| Formula | System | Theory | Remark | Result |
|---|---|---|---|---|
| Ti in place of one Al atom 1.1 Å below the Al-terminated Al3Ti(110) surface | - | rev-vdW-DF2 | this method missed its lab check on pure metals | substitution energy (Ti taken from solid Ti, Al returned to solid Al) 0.31 eV; segregation energy (from the like site 4.0 Å deep, negative if this site is favored) 0.02 eV |
| single B-for-Si substitution 2.1 Å under the terminating Sc plane of ScSi(010) | axes c < a < b | rev-vdW-DF2 | this method missed its lab check on pure metals; run without spin, though it may be magnetic | substitution energy (B taken from gaseous BH3 minus 3/2 H2, Si returned to solid Si) -0.12 eV |
| Zn in place of one Ir atom 3.8 Å below the Ir(100) surface | - | rev-vdW-DF2 | this method missed its lab check on pure metals; the real surface reconstructs, unlike this one | substitution energy (Zn taken from solid Zn, Ir returned to solid Ir) 0.06 eV |
| Al-terminated RuAl(100) slab with one Ti atom substituted for Al in its uppermost atomic plane | - | r²SCAN+rVV10 on rescaled rev-vdW-DF2 geometries | the same calculation in rev-vdW-DF2 missed its lab check on pure metals | substitution energy (Ti taken from solid Ti, Al returned to solid Al) -0.18 eV; segregation energy (from the like site 5.8 Å deep, negative if this site is favored) 0.52 eV |
| single As-for-Ta substitution 0.8 Å under the terminating Si plane of TaSi₂(10-12) | As relaxes off the site | RPBE on rescaled rev-vdW-DF2 geometries | the same calculation in rev-vdW-DF2 missed its lab check on pure metals | substitution energy (As taken from gaseous AsH3 minus 3/2 H2, Ta returned to solid Ta) 1.11 eV |
| Al in place of one Si atom in the top plane of the Si/Ti-terminated Ti5Si3(0001) surface | - | r²SCAN+rVV10 on rescaled rev-vdW-DF2 geometries | the same calculation in rev-vdW-DF2 missed its lab check on pure metals; the slab may have a lower magnetic state | substitution energy (Al taken from solid Al, Si returned to solid Si) 1.39 eV; segregation energy (from the like site 5.1 Å deep, negative if this site is favored) 0.03 eV |
| Ni substituting for one W atom at a depth of 1.5 Å in W(100) | - | BEEF-vdW on rescaled rev-vdW-DF2 geometries | the same calculation in rev-vdW-DF2 missed its lab check on pure metals | substitution energy (Ni taken from ferromagnetic solid Ni, W returned to solid W) 0.89 eV; segregation energy (from the like site 4.6 Å deep, negative if this site is favored) -0.28 eV |
| niobium replacing one silicon atom in the topmost atomic plane of the cobalt/silicon-terminated (100) surface of CoSi | - | r²SCAN+rVV10 on rescaled rev-vdW-DF2 geometries | the same calculation in rev-vdW-DF2 missed its lab check on pure metals; the slab may have a lower magnetic state; the clean slab may be magnetic | substitution energy (Nb taken from solid Nb, Si returned to solid Si) 1.04 eV |
| Al replacing one Ni atom at a depth of 3.8 Å in Ni-terminated δ-Ni₂Si(100) | axes b < a < c, Al relaxes off the site | BEEF-vdW on rescaled rev-vdW-DF2 geometries | the same calculation in rev-vdW-DF2 missed its lab check on pure metals; the clean slab may be magnetic; a host atom moved far off its site | substitution energy (Al taken from solid Al, Ni returned to ferromagnetic solid Ni) 0.79 eV |
| Cu on Ta's site in amorphous Ta39Al14N47 | mean over sites | PBEsol on r²SCAN geometries | not checked against measurements; a learned potential made the glass | substitution energy (against bulk Cu and bulk Ta) 2.04 eV |
| Rh on Ru's site in amorphous Ru72B28 | mean over sites | PBEsol on r²SCAN geometries | not checked against measurements; a learned potential made the glass | substitution energy (against bulk Rh and bulk Ru) -0.15 eV |
| single Pt-for-Ta substitution 4.0 Å under the terminating Al plane of Al₃Ta(110) | - | rev-vdW-DF2 | this method missed its lab check on pure metals | substitution energy (Pt taken from solid Pt, Ta returned to solid Ta) -0.29 eV |
| In substituting for one Cu atom at a depth of 4.1 Å in Cu(111) | - | BEEF-vdW on rescaled rev-vdW-DF2 geometries | the same calculation in rev-vdW-DF2 missed its lab check on pure metals | substitution energy (In taken from gaseous InH3 minus 3/2 H2, Cu returned to solid Cu) -1.60 eV |
| substitutional Br at the Ti site 4.2 Å below the Al-terminated γ-TiAl(110) surface | indices of the four-atom cell | BEEF-vdW on rescaled rev-vdW-DF2 geometries | the same calculation in rev-vdW-DF2 missed its lab check on pure metals | substitution energy (Br taken from gaseous HBr minus ½ H2, Ti returned to solid Ti) 2.68 eV |
| single Ge-for-Co substitution 0.7 Å under the terminating Si plane of CoSi₂(111) | Ge relaxes off the site | RPBE on rescaled rev-vdW-DF2 geometries | the same calculation in rev-vdW-DF2 missed its lab check on pure metals; the thin clean slab is slightly more stable with its upper planes slid | substitution energy (Ge taken from solid Ge, Co returned to ferromagnetic solid Co) 1.14 eV; segregation energy (from the like site 3.8 Å deep, negative if this site is favored) -1.18 eV |
| single Mo_Si defect 3.2 Å beneath the Si-terminated Mo₃Si(110) surface | - | rev-vdW-DF2 | this method missed its lab check on pure metals | substitution energy (Mo taken from solid Mo, Si returned to solid Si) 2.09 eV |
| single Ir-for-Mo substitution 1.1 Å under the terminating Si plane of tetragonal MoSi₂(112) | - | r²SCAN+rVV10 on rescaled rev-vdW-DF2 geometries | the same calculation in rev-vdW-DF2 missed its lab check on pure metals | substitution energy (Ir taken from solid Ir, Mo returned to solid Mo) -0.14 eV; segregation energy (from the like site 5.0 Å deep, negative if this site is favored) -0.67 eV |
| single I-for-Rh substitution 4.3 Å under the mixed Al–Rh termination of RhAl(110) | - | r²SCAN+rVV10 on rescaled rev-vdW-DF2 geometries | the same calculation in rev-vdW-DF2 missed its lab check on pure metals | substitution energy (I taken from gaseous HI minus ½ H2, Rh returned to solid Rh) 7.69 eV |
| Si in place of one N atom 2.4 Å below the N-terminated ε-TaN(10-11) surface | - | rev-vdW-DF2 | this method missed its lab check on pure metals | substitution energy (Si taken from solid Si, N returned to gaseous NH3 minus 3/2 H2) 5.24 eV; segregation energy (from the like site 4.8 Å deep, negative if this site is favored) -0.51 eV |
| Mn substituting for one Ru atom at a depth of 4.2 Å in Ru(0001) | - | BEEF-vdW on rescaled rev-vdW-DF2 geometries | the same calculation in rev-vdW-DF2 missed its lab check on pure metals | substitution energy (Mn taken from a free Mn atom, Ru returned to solid Ru) -3.28 eV |
| Ru in place of one Ni atom in the top plane of the ferromagnetic Ni(111) surface | - | RPBE on rescaled rev-vdW-DF2 geometries | the same calculation in rev-vdW-DF2 missed its lab check on pure metals | substitution energy (Ru taken from solid Ru, Ni returned to ferromagnetic solid Ni) 0.48 eV; segregation energy (from the like site 4.0 Å deep, negative if this site is favored) 0.04 eV |
| one platinum atom incorporated substitutionally on the titanium sublattice 4.2 Å beneath the C49-TiSi₂(021) surface terminated by silicon | axes a < c < b | rev-vdW-DF2 | this method missed its lab check on pure metals; the real surface would probably be partly covered by its own adatoms | substitution energy (Pt taken from solid Pt, Ti returned to solid Ti) 2.55 eV; segregation energy (from the like site 4.5 Å deep, negative if this site is favored) 0.14 eV |
| single Ta-for-Ni substitution 0.7 Å under the terminating Si plane of NiSi₂(111) | - | rev-vdW-DF2 | this method missed its lab check on pure metals | substitution energy (Ta taken from solid Ta, Ni returned to ferromagnetic solid Ni) 1.78 eV |
| Sb in place of one Si atom 2.7 Å below the Si-terminated IrSi(011) surface | axes b < a < c | BEEF-vdW on rescaled rev-vdW-DF2 geometries | the same calculation in rev-vdW-DF2 missed its lab check on pure metals | substitution energy (Sb taken from gaseous SbH3 minus 3/2 H2, Si returned to solid Si) 0.23 eV |